DFT (PBEsol) predicts that SrCd2F6 (space group P-3m1, trigonal) has a calculated electronic band gap of 3.64 eV.

MACE-MPA-0 (machine-learned potential) gives La2ScAl3O9 (space group Cmmm, orthorhombic) (under 3 GPa pressure) a V/N of 10.5 Å³/atom.

PBE+D3 gives SnSi (space group F-43m) (-4.5% biaxial strain in the (111) plane) an energy difference ΔE with respect to the unstrained lattice of 51.81 meV per atom and an average in-plane stress (σxx + σyy)/2 (tensile > 0) of -7.095 GPa.

PET-MAD-S 1.6 (machine-learned potential) predicts that 2H-SiC (space group P63mc) (started as wurtzite) has a relative energy vs. the Cm polymorph of -284.7 meV per atom.

DFT (PBE) predicts that MnNiAs2 (space group P-3m1, trigonal) (-3.6% (0001) biaxial strain) (remark: not the ground state) has an a-axis length of 3.445 angstrom, a cell length c of 5.625 angstrom, a volumetric mass density of 7.568 g/cm^3, a mean nearest-neighbour distance of 2.422 angstrom, a minimum first-shell distance around Ni of 2.408 angstrom and a maximum first-shell Ni–neighbour separation r_max of 2.813 angstrom.

Measurements on CoPd (phase not stated) find an ordered moment of 2 μB (for Co, neutron diffraction). r2SCAN meta-GGA gives CoPd (space group P-6m2, hexagonal) an average DOS within approximately ±0.2 eV of the Fermi level of 0.950 states/eV per atom, a Fermi-surface average of vF of 3.600 10⁵ m/s, a near-EF spin polarization of -72.88 % and a largest atomic spin magnetic moment of 2.170 Bohr magnetons.

PBE+D3(BJ) gives W4S3Se5 (space group Cm, monoclinic) (remark: doubtful) a conduction-band effective mass of 0.47 m0.

DFT (PBEsol) gives Ag7In5 (space group Imm2, orthorhombic) (uniaxial [100] strain of +2.4%) (remark: doubtful) an energy difference ΔE with respect to the unstrained lattice of 2.203 meV per atom.